Calculated properties

[HSE06-D3//r2SCAN+rVV10] Br2 adsorbed on bare Ge(100), with buckled dimers (p(2×2)), coverage 0.78 per nm², reacted: split into 2 × Br (on Ge), 1 Br-Br bond opened (remark: the same calculation in r2SCAN+rVV10 missed its lab check; other products may be lower): reactive adsorption energy from the gas (negative if exothermic) = -4.09 eV
[harmonic transition-state theory on RPBE//rev-vdW-DF2] reaction Ti(N(CH3)2)(Cp)* → Ti(N(CH3)2)* + (Cp)* on Si-terminated C54-TiSi2(111) (remark: no saddle, and the path may rise further): log10 of the forward rate constant in s⁻¹ (200 °C) = -5.1, log10 of the forward rate constant in s⁻¹ (300 °C) = -1.9, log10 of the forward rate constant in s⁻¹ (400 °C) = 0.4
[ωB97X-D3(BJ)] gaseous N2H4, name: hydrazine: N-H bond length = 1.015 Å, N-N distance = 1.426 Å
[ωB97M-V//PBE0-D3(BJ)] the gas-phase reaction NiF2 + SiH4 → NiHF + SiH3F (remark: not checked against measurements; oxidative addition wasn't searched): activation enthalpy at 298 K (one step, from separated reactants) = 0.6 kJ/mol, Gibbs energy of activation at 298 K and 1 bar (one step, from separated reactants) = 35 kJ/mol, Gibbs energy of activation at 500 K and 1 bar (one step, from separated reactants) = 59 kJ/mol, Gibbs energy of activation at 700 K and 1 bar (one step, from separated reactants) = 83 kJ/mol
[r2SCAN-D4//PBE0-D3(BJ)] gas-phase reaction BCl2(OtBu) → BCl2(OH) + Me2C=CH2 (remark: not checked against measurements): reaction enthalpy at 298 K = 61.1 kJ/mol
[r2SCAN] amorphous In-Ga-Zn-O (In:Ga:Zn = 3:1:2), O atom (of a hydroxyl; neighbours Zn at 2.01 Å (which has 6 O), In at 2.18 Å (5 O), In at 2.36 Å (6 O); H at 0.967 Å; 0.97 Å from the defect) at interstitial H (charge +1; as a hydroxyl; nearest metals Zn at 2.4 Å, In at 2.5 Å, Ga at 2.6 Å, Ga at 2.9 Å and In at 2.9 Å) (remark: not checked against measurements; a learned potential made the glass; includes a lasting rearrangement of the glass; without the cell's charged background, about 0.2 eV higher per unit of positive charge; with the core hole its sign may differ): initial-state O 1s binding-energy shift (relative to its element's mean in the defect-free film) = 0.77 eV, initial-state O 1s binding-energy shift (relative to the same atom without the defect) = 0.92 eV
[HSE06] nitrogen substituting for oxygen in amorphous gallium zinc oxide with Ga:Zn = 1:1, on O site, pre-defect bond distances 1.83 Å to Ga and 1.97/2.07/2.31 Å to Zn, EC − EF = 0, w.r.t. ½N2 and ½O2 (remark: a learned potential made the glass; not checked against measurements, and a related check on crystals missed; a single hole may be bound too weakly; one site in one model): formation energy (charge 0) = 4.74 eV
[optB88-vdW//rev-vdW-DF2] IrF6 adsorbed on Ir(111) precovered with 15.5 Zn per nm², 1.03 nm² cell (remark: the same calculation in rev-vdW-DF2 missed its lab check on clean surfaces; it binds differently on the clean surface): change in adsorption energy from the clean surface (positive if weaker) = -1.34 eV